Simulation summary

- CaMg2Rh in Cmcm, neutral Mg vacancy, 32-atom cell: DFT (r2SCAN) DOS within ~0.4 eV of E_F 0.450 states/eV per atom
- Sc4Ir2Si in R-3m: DFT (PBEsol) enthalpy of formation -0.79 eV atom⁻¹
- monoclinic Au2SbF8 in #12: SCAN+rVV10 (remark: doubtful: it includes the strain energy of another functional's geometry) enthalpy of formation -1.67 eV atom⁻¹
- Zr4CoAg in P4/mmm: vdW-DF-C09 (remark: doubtful: it includes the strain energy of another functional's geometry) enthalpy of formation -0.18 eV atom⁻¹
- La4Cu2O in I4/mmm: DFT (PBEsol) enthalpy of formation -0.84 eV atom⁻¹
- hexagonal Ti2Cu3Al in #194, Ga dopant on an Al site, 1 out of 6: DFT (r2SCAN) substitution energy -0.01 eV
- hexagonal Ca3Pd2Ga3Ge(10-10) in #189, film 6.3 angstroms in thickness: HSE12 DOS within ~0.2 eV of E_F 0.293 states/eV per atom
- orthorhombic BaAu2VSe4 in #23: SevenNet-l3i5 (machine-learned potential) frequency of the lowest Γ-point optical mode (negative values denote imaginary frequencies) -32.87 cm⁻¹
- trigonal Ga5AlN4P2 in #143: DFT (PBEsol) computed maximum bandgap in the neighbourhood of the Fermi energy 0.406 eV, computed occupied-unoccupied gap 0.406 eV
- tetragonal ordered LaP0.5As0.5(110) in #123, film 6.0 angstroms in thickness: hybrid DFT (HSE06) (remark: doubtful: this k-mesh is coarse for a metal) E_vac − E_CBM 3.41 eV
- orthorhombic Nb2Au in #69: DFT (r2SCAN) θ_D from elastic constants 265.8 K
- Pb4SnS5 in I4/m, (100) surface, 13.9 Å film: r2SCAN+rVV10 IP 4.31 eV
- rhombohedral SrPt3 in #166, neutral Sr vacancy defect (16-fold site), supercell of 36 atoms: r2SCAN+D3(BJ)-ATM DOS within ~0.4 eV of E_F 0.539 states/eV per atom
- tetragonal Fe5Co3(100) in #139, film 5.9 angstroms in thickness: DFT (PBEsol) computed VBM–CBM gap 0.00 eV
- rhombohedral silver indium selenide in #166, Au dopant on an In site, 1 out of 7: hybrid DFT (HSE06) (remark: doubtful: it includes the strain energy of another functional's geometry) substitution energy 1.40 eV
- Ni9ZnSb2 in P4/mmm, Ga substituting for Zn, 1 in 4: DFT (r2SCAN) lattice parameter a 3.655 Å, cell parameter along the c axis 10.81 Å, average of the 12 shortest interatomic distances from the doping site 2.521 Å, relative variation of the volume per atom -0.020 %